Compound  Space group  Method  Optical dielectric constant (real part, 633 nm)  ε2 at 633 nm
CuPt12Hf3  P4/mmm  r2SCAN meta-GGA  9.6  37
ZrScGe4  Amm2  r2SCAN meta-GGA  -0.61  24
ZnMg11Ba  C2/m  r2SCAN meta-GGA  -25  17
MgBi3Ba4O12  Im-3m  r2SCAN meta-GGA  4.7  0.53
PrPtAl  Pnma  r2SCAN meta-GGA  -2.6  16
Fe3Ge  Pmmn  r2SCAN meta-GGA  -2.2  19
La2C2O  C2/c  r2SCAN meta-GGA  1.6  6.2
PtSrAs2  Cmcm  r2SCAN meta-GGA  -2.1  11
AlPt2La2  C2/c  r2SCAN meta-GGA  -6.9  17
Y2Ru3Si5  Ibam  r2SCAN meta-GGA  8.6  15
Al4V2Hf  I4/mmm  r2SCAN meta-GGA  6.5  24
CoMo2  I4/mcm  r2SCAN meta-GGA  3.9  37
AlPdLaGe2  I-4m2  r2SCAN meta-GGA  4.0  18
LaScZn2  P4/mmm  r2SCAN meta-GGA  -0.24  20
ZrMg8  I4/mmm  r2SCAN meta-GGA  -18  33
BaNiCuGe2  I-4m2  r2SCAN meta-GGA  -3.6  11
YSc2RhAl3Si2  Amm2  r2SCAN meta-GGA  9.1  20
SnGa3In12  Pmmm  r2SCAN meta-GGA  -44  19
Bi6PtNi2  P-31m  r2SCAN+rVV10  -15  35
ErSnGe  Cmcm  r2SCAN meta-GGA  -2.2  18
PdSi4P4  P1  r2SCAN meta-GGA  16  10
Mg2AgZn6  C2/m  r2SCAN meta-GGA  -15  30
Ga3Pt4ScY2  P-4m2  r2SCAN meta-GGA  -1.4  14
La3RhAl3Si2  P-62m  r2SCAN meta-GGA  9.3  26